When As<sub>Sn</sub> in Sn<sub>2</sub>AuLa<sub>5</sub> (#55) (1 in every 8 substituted) is calculated with r²SCAN+SOC (remark: doubtful: it includes the strain energy of another functional's geometry), the substitutional energy is -0.99 eV.
When the (100) facet of GaAg<sub>2</sub>SrGe (#107) (4.5-Å-thick slab) is calculated with PBEsol+D3(BJ), the density of states within about 0.2 eV of the Fermi energy is 0.489 states/eV per atom.
We ran PBEsol+DMFT on TcCaBa<sub>2</sub>O<sub>6</sub> (#87) and found that its max. long-lived d moment (PM state) is 0.685 Bohr magnetons, its largest instantaneous d-shell magnetic moment is 1.750 Bohr magnetons and its mass enhancement m*/m is 1.558.
When the (11-20) surface of In3AlAs2Sb2 (P3m1) (10.9 Å film) is calculated with HISS+SOC, the calculated minimum direct band gap is 1.434 eV.
When Li2PtBr6 (P-31m) is calculated with rVV10 (remark: without LO-TO splitting), the highest Γ-point phonon frequency is 267 cm-1.
When Cs<sub>Rb</sub> in HfRb<sub>2</sub>F<sub>6</sub> (#164) (1 in every 6 substituted) is calculated with DFT (PBEsol), the substitutional energy is -0.05 eV.
When the (110) facet of Zn<sub>2</sub>PdTi (#216) (10.8-Å-thick slab) is calculated with DFT (PBEsol), the surface energy σ is 1.74 J/m².
When Cu<sub>Ga</sub> in GaV<sub>2</sub>C (#194) (1 in every 8 substituted) is calculated with DFT-LDA (remark: doubtful: it includes the strain energy of another functional's geometry), the substitutional energy is 1.12 eV.
We ran r²SCAN+rVV10 on Ni<sub>Sn</sub> in chalcopyrite SnZnAs<sub>2</sub> (#122) (1 in every 8 substituted) (remark: doubtful) and found that its substitutional energy is 1.54 eV.
When Sb<sub>Sn</sub> (site 2 of 2) in Sn<sub>4</sub>TaSe<sub>10</sub> (#164) (1 in every 12 substituted) is calculated with optPBE-vdW, the density of states within about 0.4 eV of the Fermi energy is 0.233 states/eV per atom.
We ran DFT-LDA on the (100) facet of Zn<sub>2</sub>Rh<sub>2</sub>Mg (#127) (6.9-Å-thick slab) and found that its density of states within about 0.2 eV of the Fermi energy is 0.540 states/eV per atom.
We ran PET-OMAD-S (machine-learned potential) on BiAu<sub>4</sub>In<sub>2</sub>Sb (#38) and found that its volume is 21.7 A^3/atom.
When Ag2BC11F10 (Cm) (far pair) is calculated with HSE06+D3(BJ) (remark: doubtful: it includes the strain energy of another functional's geometry), the energy change ΔE on forming the pair from isolated defects is 0.039 eV.
We ran HSE06 hybrid DFT on a neutral Al vacancy (site 3 of 6) in GaAl6PAs6 (R3m) (42-atom cell, from the pure elements) (remark: doubtful: it includes the strain energy of another functional's geometry) and found that its ΔE<sub>f</sub> is 5.07 eV.
We ran r²SCAN+D3(BJ)-ATM on GaAl<sub>3</sub>In<sub>3</sub>P<sub>2</sub>As<sub>5</sub> (#8) and found that its enthalpy of formation is -0.48 eV atom⁻¹.
We ran PET-OMat-S (machine-learned potential) on Li<sub>Te</sub><sup>×</sup> (next to 2 Bi, 3 Li and 1 Y) in BiYLi<sub>2</sub>Te<sub>4</sub> (#10) (32-atom supercell, elemental reference states) and found that its ΔE<sub>f</sub> is 1.30 eV.